{"compound": "bare ruthenium(0001)", "system": "reaction Hf(NO3)4 → HfN4O12* (with its ring open) at a full inhibitor layer of acetylacetone (enol) (bound by Hacac → C5H7O2* + ½ H2; 2.5 per nm²), supercell area of 1.57 nm²", "method": "r2SCAN+rVV10", "remark": "not checked against measurements; the inhibitors move aside, over an unknown barrier", "reaction energy to the adsorbed products, relative to the separated reactants [eV]": -3.68}